Computed values

Q: What does r2SCAN give for Au2CuAl (I-4m2, tetragonal)?
A: The quadrupole coupling size (Al) is 1.86 MHz and the highest NQR line (Al) is 0.559 MHz.